crystal; functional; ideal work of separation [J/m^2]; shortest interatomic distance across the interface [angstrom]; contact potential difference [eV]
tetragonal Mo5Si3 (110)/orthorhombic TaNi3 (100) interface; r2SCAN+rVV10; 4.55; 2.27; -0.49